{"formula": "t-phase Hf0.5Zr0.5O2 (space group P42/nmc) with 9.38 cation% Al and 9.38 cation% P", "case": "σ = 0, single SQS configuration, Hf13Zr13Al3P3O64", "xc": "DFT-r2SCAN", "remark": "the same calculation in r2SCAN+rVV10 missed its lab check; the tetragonal cell is distorted, and is tetragonal only on average", "mean static relative permittivity at constant strain": 25.2, "lowest principal clamped static permittivity ε^S": 20.1, "intermediate principal static dielectric constant at constant strain": 26.2, "highest principal static relative permittivity at constant strain": 29.4}
{"formula": "WF6 adsorbed at the a-HfO2 surface with an F density of 6.7 per nm²", "case": "non-dissociative adsorption, θ = 0.84 nm⁻²", "xc": "rev-vdW-DF2//r2SCAN+rVV10", "remark": "not checked against measurements; one small patch, and a learned potential made the glass; the surface is metastable, as it has a lower form; a bond of the surface opens", "binding energy to the surface (negative if bound) [eV]": -1.00}
{"formula": "two-atom system of uncharged Tc and Ag in free space", "case": "lowest-energy spin-unrestricted solution found", "xc": "scalar-relativistic CCSD(T)", "remark": "unlike r2SCAN's", "difference between the numbers of majority- and minority-spin electrons at 1.5 Å": 2}
{"formula": "PtCl2 adspecies on the Si-terminated (011) surface of PtSi (cell axes b < a < c)", "xc": "r2SCAN+rVV10//rev-vdW-DF2", "remark": "the same calculation in rev-vdW-DF2 missed its lab check on binding energies", "harmonic-oscillator adsorption free energy at 10 Pa, 200 °C [eV]": -3.58, "harmonic-oscillator adsorption free energy at 10 Pa, 300 °C [eV]": -3.33, "harmonic-oscillator adsorption free energy at 10 Pa, 400 °C [eV]": -3.08}
{"formula": "the reaction CH3CCN(CH3)CH3* → N(CH3)2* + CH3CC* on Al/Ni-terminated NiAl(110)", "xc": "harmonic transition-state theory on RPBE//rev-vdW-DF2", "log10 of the forward rate coefficient in s⁻¹ at 200 °C": 9.2, "log10 of the forward rate coefficient in s⁻¹ at 300 °C": 10.0, "log10 of the forward rate coefficient in s⁻¹ at 400 °C": 10.6, "log10 of the reverse rate constant in s⁻¹ at 300 °C, per site at unit coverages": 9.2, "log10 of the probability of reaction per surface impingement from the gas at 300 °C": -3.6}
{"formula": "α-cristobalite SiO2(101) with a single-silanol density of 4.9 nm⁻²", "case": "band of the O-H stretch of OH bonded to Hf and Si (one mode per cell) at the reacting site after the step O-H* + Hf(OMe)4 → O-Hf(OMe)3* + MeOH, A_cell = 1.6 nm²", "xc": "DFT-PBEsol", "remark": "the product may have lower forms", "mean length of the bonds involved in the stretch [angstrom]": 0.986}
{"formula": "indium zinc oxide (amorphous, 1 In per 5 Zn)", "case": "O atom (bonded to 1 In and 3 Zn; 3.91 Å from the defect) at an O vacancy (charge +2; the missing O was bonded to 4 Zn; nearest metals Zn at 2.0 Å, Zn at 2.4 Å, Zn at 2.4 Å, Zn at 2.5 Å and Zn at 3.2 Å)", "xc": "DFT-r2SCAN", "remark": "such values missed their lab check; a learned potential made the glass; includes a lasting rearrangement of the glass", "C_Q (e²qQ/h) of ¹⁷O [MHz]": 2.38, "η (EFG)": 0.39}
{"formula": "amorphous Al2O3 with 7.2 OH per nm²", "case": "reaction [C6H6N]* + Mo(C6H6)2 → [C6H6N]Mo(C6H6)* + C6H6 at a full inhibitor layer of aniline (bound by aniline + OH* → C6H6N* + H2O; 4.5 per nm²), less one molecule per cell,, 1.11 nm² cell, gas at 10 Pa", "xc": "transition-state theory on rev-vdW-DF2//r2SCAN+rVV10", "remark": "not checked against measurements; from a constrained structure, not a true saddle; one patch of a glass that a learned potential made; the slab has a lower form; the true top may be higher; with estimated vibrations", "Arrhenius activation energy Ea with the adsorbed state as initial state, T = 250 °C [eV]": 2.48, "log10 of the first-order rate constant for reaction of the adsorbed species, in s⁻¹, at 250 °C": -10.4}
{"formula": "amorphous InGaZnO4 of low density (5.53 g/cm³)", "case": "Zn atom (bonded to 4 O; 2.43 Å from the defect) at interstitial H (charge -1; as a hydroxyl; nearest metals Zn at 2.4 Å, In at 2.5 Å, In at 2.5 Å, In at 2.6 Å and Ga at 2.9 Å)", "xc": "DFT-r2SCAN", "remark": "such values missed their lab check; a learned potential made the glass; it may ionize in a larger cell; metals trap two of the electrons, and in HSE06 such forms are almost never as stable as charge +1", "⁶⁷Zn quadrupole coupling C_Q (eQV_zz/h) [MHz]": -25.1, "η (EFG)": 0.17}
{"formula": "gallium zinc oxide (amorphous, 1 Ga per 5 Zn)", "case": "O atom (bonded to 5 Zn; 3.43 Å from the defect) at interstitial H (charge -1; as H on metal; nearest metals Ga at 1.6 Å, Zn at 2.0 Å, Zn at 2.8 Å, Zn at 2.9 Å and Zn at 3.1 Å)", "xc": "DFT-r2SCAN", "remark": "not checked against measurements; a learned potential made the glass; usually not the lowest form at this charge; includes a lasting rearrangement of the glass; without the cell's charged background, about 0.2 eV higher per unit of positive charge; with the core hole its sign may differ", "initial-state contribution to the O 1s binding energy shift from the average over O atoms in the defect-free film [eV]": -0.47, "initial-state contribution to the O 1s binding energy shift, referenced to the same atom with no defect present [eV]": -0.11}
{"formula": "the reaction CH2CH(C)O* + O* → CHCH(C)O* + OH* on Rh(211)", "xc": "harmonic transition-state theory on optB88-vdW//rev-vdW-DF2", "remark": "the same calculation in rev-vdW-DF2 missed its lab check on barriers", "log10 of the forward rate constant in s⁻¹ at 200 °C, per site at unit coverages": -2.7, "log10 of the forward rate constant in s⁻¹ at 300 °C, per site at unit coverages": 0.1, "log10 of the forward rate constant in s⁻¹ at 400 °C, per site at unit coverages": 2.1, "log10 of the reverse rate constant in s⁻¹ at 300 °C, per site at unit coverages": 1.0}
{"formula": "unmodified cobalt (0001)", "case": "ordered monolayer of the phosphonic acid C4H11O3P (R-PO(OH)2 → RPO3* + H2, R = butyl), grafting density 3.81 molecules/nm², 1 per simulation cell", "xc": "BEEF-vdW on rev-vdW-DF2 geometries", "remark": "not checked against measurements", "grafting energy per molecule from the vapour onto the ungrafted surface (favourable when negative) [eV]": -0.64, "φ (uncoated substrate) [eV]": 5.14}
{"formula": "bare W(110) slab", "case": "tetrakis(dimethylamido)hafnium adsorbed on a full inhibitor layer of methanethiol (bound by MeSH → CH3S* + ½ H2; 8.1 per nm²), less one molecule per cell,, surface cell area 1.48 nm², p = 10 Pa", "xc": "transition-state theory on optB88-vdW//r2SCAN+rVV10", "remark": "not checked against measurements; the reference layer relaxed to a lower form; with estimated vibrations", "lg θeq for molecular adsorption at 250 °C, with no reactions considered": -6.7}
{"formula": "Ge-alloyed polar Pca2₁ ZrO2 with Ge on 9.38% of cation sites", "case": "stress-free, one Zr29Ge3O64 SQS, monodomain, 1 = long axis, 3 = polarization direction with fluorite as the nonpolar reference", "xc": "DFT (LDA)", "remark": "not checked against measurements", "piezoelectric strain coefficient d33,f of a laterally clamped film, along c [pm/V]": -5.51}
{"formula": "gaseous RhOF", "case": "name: fluorooxorhodium", "xc": "ωB97X-D3(BJ)", "E_ZPE [eV]": 0.113}
{"formula": "the gas-phase dissociative electron attachment e⁻ + OsBr → Os⁻ + Br", "xc": "ωB97M-V//ωB97X-D3(BJ)", "remark": "not checked against measurements; includes a large, rough spin-orbit shift", "0 K thermochemical threshold energy [eV]": 2.14}
{"formula": "N-covered Cu(100) at a coverage of 7.9 N atoms/nm², starting from the clean surface", "case": "A = 1.01 nm² per surface cell", "xc": "r2SCAN+rVV10", "broken backbonds per supercell": 0.0}
{"formula": "NH2NH adsorbed on Ru(0001) precovered with 1.9 chd per nm²", "case": "1.59 nm² cell, chd: 1,3-cyclohexadiene", "xc": "rev-vdW-DF2", "total net Bader charge summed over the adsorbate atoms [e]": -0.33, "Δφ on adsorption [eV]": -0.26, "highest harmonic vibrational frequency of the adsorbate [1/cm]": 3335}
{"formula": "TiSi2", "sg": "No. 63", "case": "Ti vacancy", "xc": "DFT-PBEsol", "remark": "the same calculation in r2SCAN missed its lab check on diffusion in compounds", "effective formation energy at 300 °C and exact stoichiometry [eV]": 1.05}
{"formula": "4H-SiC", "case": "Cu incorporated on the C sublattice, 4H phase at 300 K, k-type C position, uncharged, 3 unpaired e⁻, defect conc. 1E20/cm3, relaxation-time approx.", "xc": "PBEsol (partly with r2SCAN force constants) + T-matrix and Boltzmann transport", "remark": "the same calculation in r2SCAN missed its lab check; leaves out scattering by the defect's spin or reorientation; from a small supercell, whose images affect the defect strongly", "phonon frequency at 50% thermal conductivity accumulation [THz]": 2.5, "phonon mean-free-path threshold below which 50% of heat conduction occurs [nm]": 1300}
{"formula": "hydroxylated m-ZrO2(-111) with 4.5 × 10¹⁴ bridging OH/cm²", "case": "H2 adsorbed on a full inhibitor layer of butylphosphonic acid (bound by BuPO3H2 + OH* → PC4H10O3* + H2O; 4.5 per nm²), slab cell with a surface area of 1.33 nm²", "xc": "optB88-vdW//r2SCAN+rVV10", "remark": "r2SCAN+rVV10 missed its lab check on layers' densities and losses; the reference surface relaxed to a lower form", "ΔE_ads for the molecularly adsorbed state (negative = stable) [eV]": -0.10}
{"formula": "A-La2O3", "case": "Mn incorporated on the La sublattice, net spin moment: 3 μB for charge +1, 4 μB for charge 0, metastable defect configuration for charge 0", "xc": "DD-r2SCAN", "remark": "one charge is never the lowest (negative U); the host also self-traps holes; from an extrapolated curve; such barriers missed their lab check, and real ones can be far lower", "classical h⁺ capture barrier (CCD curve crossing, q_initial = 0) [eV]": 0.06}
{"formula": "N-terminated rock-salt TaN(111)/fcc Al(111) interface", "case": "stacking from bottom to top, 13:16 coincidence cell, strain ≤ 0.4%, close-packed rows rotated by 14° from one crystal to the next", "xc": "PBEsol + spin-orbit coupling + Landauer transport", "remark": "the same calculation in r2SCAN missed its lab check on sharp joins of pure metals; an idealized interface", "resistance-area product [fΩ m²]": 3.00, "average reflection probability for electrons incident from the lower TaN [%]": 82.6, "mean reflection coefficient for electrons arriving from the top Al layer [%]": 81.5, "Landauer–Büttiker conductance per unit area [×10¹⁵ S/m²]": 0.2737}
{"formula": "wurtzite-type Al0.75Sc0.25N containing Zr at 6.25% of cation sites and charge-balancing cation vacancies at 2.08% of cation sites", "case": "(0001) film, equibiaxial strain -2%, one SQS realization, cell contents Al32Sc12Zr3N48", "xc": "DFT-PBEsol", "remark": "the same calculation in r2SCAN+rVV10 missed its lab check", "optical dielectric constant normal to the c-axis": 5.47, "εzz^∞ (z ∥ c)": 5.80}
{"formula": "SiO2/4H-SiC(11-20)", "case": "Si atom (bonded to 4 O at 1.58 to 1.62 Å; 3.8 Å from the defect's centre; 3.3 Å into the amorphous SiO2 from the interface) at interstitial C (charge +2; 3.9 Å into the amorphous SiO2 from the interface) in a stack", "xc": "DFT-HSE06", "remark": "one small model of the interface; includes a wider rearrangement of the stack; not converged with the cell's size", "ground-state IAO charge of Si [e]": 1.86}
{"formula": "aqueous-phase scission of the silicon–oxygen bond in Si(OH)F2-OSiH3 (a molecular model for SiO2) by the F⁻ ion", "case": "associative pathway, 3 additional explicit waters, etchant concentration 1 mol/L", "xc": "LC-ωPBE-D3(BJ)/SMD//B3LYP-D4", "remark": "this method missed its lab check; the change with temperature is unreliable", "log10 of the pseudo-first-order Eyring rate constant per bond in s⁻¹ at 80 °C and 1 mol/L etchant": 2.2}
{"formula": "gaseous ZnCl", "case": "name: zinc monochloride", "xc": "ωB97M-V//ωB97X-D3(BJ)", "remark": "not checked against measurements", "first vertical ionization energy [eV]": 8.98, "ionization energy (adiabatic) [eV]": 8.87, "vertical electron affinity (VEA) [eV]": 1.91, "EA_adiab [eV]": 2.16, "VDE of the anion [eV]": 2.57}
{"formula": "inverse spinel Zn2SnO4", "sg": "No. 91", "case": "interstitial Cl", "xc": "DFT-HSE06", "remark": "a lower state may be missing; a charge may not be stable; a further charge may be stable; this method missed its lab check", "highest thermodynamically stable charge state [e]": 1}
{"formula": "SrZn5", "sg": "No. 191", "case": "cell and coordinates from the r²SCAN meta-GGA", "xc": "DFT-HSE06", "⟨vF⟩ [×10⁵ m/s]": 10.1}
{"formula": "two-atom system of uncharged Fe and Cs in free space", "case": "lowest-energy spin-unrestricted solution found", "xc": "scalar-relativistic r2SCAN", "total spin squared ⟨S²⟩ at an interatomic distance of 1.3 Å": 0.75, "total spin squared ⟨S²⟩ at an interatomic distance of 1.4 Å": 0.75, "total spin squared ⟨S²⟩ at an interatomic distance of 1.5 Å": 0.76, "total spin squared ⟨S²⟩ at an interatomic distance of 1.6 Å": 0.77, "total spin squared ⟨S²⟩ at an interatomic distance of 1.8 Å": 0.92, "total spin squared ⟨S²⟩ at an interatomic distance of 2 Å": 3.88}
{"formula": "anatase TiO2", "sg": "I41/amd", "case": "Cu on Ti's site, charge +2, spin 5/2, about Cs symmetry", "xc": "PBEsol on HSE06 geometries", "remark": "a lower, rearranged state exists", "spin population summed over all Cu atoms [electrons]": 0.95, "spin population summed over all O atoms [electrons]": 4.13, "spin population summed over all Ti atoms [electrons]": -0.08}
{"formula": "SnO2:P (P42/mnm, 6.25% of the Sn sublattice, [P] = 1.7×10²¹ cm⁻³)", "case": "neutral dopants arranged periodically, fixed undoped r2SCAN cell, without spin-orbit interaction", "xc": "DFT-r2SCAN", "remark": "not checked against measurements", "root-mean-square matrix element for electron scattering by dopants, multiplied by the cell volume, at wavevector transfer 0.82 Å⁻¹ and 1.90 eV from the band edge [eV Å³]": 8}